Calculated properties

Crystal, Space group, Case, Theory, Remark, Result
Ta3MoO6, "R3, rhombohedral", +1% uniaxial strain along [0001], PBE, -, electronic DOS in a window of about ±0.2 eV centered on the Fermi energy 0.532 states/eV per atom
TaNbC2, P-6m2, -0.75% biaxial strain in the (0001) plane, RPBE, -, electronic DOS in a window of about ±0.2 eV centered on the Fermi energy 0.825 states/eV per atom
MnIrIn2, Fm-3m, at 3 GPa, TPSS, doubtful, electronic DOS in a window of about ±0.2 eV centered on the Fermi energy 0.535 states/eV per atom; DOS spin polarization near EF -29.24 %
Fe2CoNi, P4/mmm, +0.5% biaxial strain in the (100) plane, PBEsol, -, electronic DOS in a window of about ±0.2 eV centered on the Fermi energy 1.189 states/eV per atom; average Fermi velocity 2.302 10⁵ m/s; DOS spin polarization near EF -76.06 %; largest on-site spin moment 2.663 μB; ΔE vs. the undeformed cell 0.034 meV per atom; mean in-plane normal stress in the tension-positive convention 0.034 GPa
AgFeP, P-62m, -, LDA, -, electronic DOS in a window of about ±0.2 eV centered on the Fermi energy 0.987 states/eV per atom; DOS spin polarization near EF -45.59 %; largest on-site spin moment 2.557 μB
VMoSSe3, "P3m1, trigonal", -, rev-vdW-DF2, -, electronic DOS in a window of about ±0.2 eV centered on the Fermi energy 0.255 states/eV per atom; DOS spin polarization near EF -20.18 %; largest on-site spin moment 0.818 μB
ZrAlInC, P-6m2, -, PBEsol, -, electronic DOS in a window of about ±0.2 eV centered on the Fermi energy 0.539 states/eV per atom
WVO4, "I-4m2, tetragonal", -, LDA+U, -, electronic DOS in a window of about ±0.2 eV centered on the Fermi energy 0.308 states/eV per atom
NbWSe3S, -, "sheet, +1.6% biaxial strain in its plane", PBEsol, -, electronic DOS in a window of about ±0.2 eV centered on the Fermi energy 0.573 states/eV per atom; ΔE vs. the undeformed cell 6.155 meV per atom; average in-plane stress (tensile positive) 2.068 N/m
Pt5NiSi3, "Amm2, orthorhombic", -, rSCAN, -, electronic DOS in a window of about ±0.2 eV centered on the Fermi energy 0.203 states/eV per atom
SnPtS2Te2, "P2/m, monoclinic", -, optB86b-vdW, -, electronic DOS in a window of about ±0.2 eV centered on the Fermi energy 0.236 states/eV per atom
Ga4N3Sb, "P3m1, trigonal", -, LDA, -, electronic DOS in a window of about ±0.2 eV centered on the Fermi energy 0.135 states/eV per atom